First-principles data

rev-vdW-DF2//r2SCAN+rVV10 run on hydroxylated α-cristobalite SiO2(101) (single silanols, 4.9 OH/nm²), reaction O-H* + Ti(OMe)4 → O-Ti(OMe)3* + MeOH (first ligand exchange), in-plane supercell area of 1.63 nm² (remark: not checked against measurements) finished: adsorption energy before reaction (negative if bound) = -0.92 eV, reaction energy (from the separated reactants to the separated products) = -0.62 eV, reaction energy (from the separated reactants to the separated products, at the best site found) = -0.77 eV, reaction energy (from the separated reactants to the adsorbed products, before desorption) = -1.39 eV, desorption energy of the gaseous product = 0.77 eV
rev-vdW-DF2//r2SCAN+rVV10 run on (2×1) Ge(100) with one hydrogen atom chemisorbed on each atom of the surface dimers, etch step (*Ge)2(*GeH)Ge• + COF2(g) → (*Ge)2(*GeH)GeF + COF(g) (the dangling bond taking F from COF2), simulation cell of 1.28 nm² (remark: not checked against measurements) finished: adsorption energy before reaction (negative if bound) = -0.19 eV, reaction energy (from the separated reactants to the separated products) = 0.51 eV, reaction energy (from the separated reactants to the adsorbed products, before desorption) = 0.23 eV, desorption energy of the gaseous product = 0.28 eV
rev-vdW-DF2//r2SCAN+rVV10 run on Si(111) surface covered with adsorbed hydrogen, reaction Si(SiH3)4(g) + H* → Si(SiH3)3* + SiH4(g) (exchange with a surface group; the two bonds swap partners) at a surface Si atom, A = 1.15 nm² per surface cell (remark: not checked against measurements) finished: adsorption energy before reaction (negative if bound) = -0.37 eV, reaction energy (from the separated reactants to the separated products) = -0.44 eV, reaction energy (from the separated reactants to the adsorbed products, before desorption) = -0.55 eV, desorption energy of the gaseous product = 0.11 eV
r2SCAN+rVV10 run on fluorinated α-Al2O3(0001) with 10.2×10¹⁴ F/cm², ligand transfer F* + Si(CH3)3(NMe2) → NMe2* + SiF(CH3)3, which hands NMe2 to a top Al atom (originally bonded to 2 O and 2 F), surface area of 1.37 nm² per cell (remark: not checked against measurements; the starting site has a lower form) finished: adsorption energy before reaction (negative if bound) = -1.66 eV, reaction energy (from the separated reactants to the separated products) = -0.30 eV, reaction energy (from the separated reactants to the adsorbed products, before desorption) = -0.64 eV, desorption energy of the gaseous product = 0.35 eV
rev-vdW-DF2//r2SCAN+rVV10 run on ZrF4 (β polymorph), (100) surface, ligand transfer F* + CH3COOH → CH3COO* + HF, which hands CH3COO to a top Zr atom (originally bonded to 6 F), surface area of 1.54 nm² per cell (remark: not checked against measurements) finished: adsorption energy before reaction (negative if bound) = -1.48 eV, reaction energy (from the separated reactants to the adsorbed products, before desorption) = -0.49 eV, reaction energy (from the separated reactants to the separated products, in the surface's lowest form found) = -0.52 eV
RPBE//r2SCAN+rVV10 run on β-Si3N4(0001) with 6.0 NH2 and 6.0 NH per nm², reaction N-H* + Al2Me6 → N-Al2Me5* + CH4 (first ligand exchange), 1.50 nm² cell (remark: not checked against measurements; a bond of the adsorbed molecule has already changed) finished: adsorption energy before reaction (negative if bound) = 0.01 eV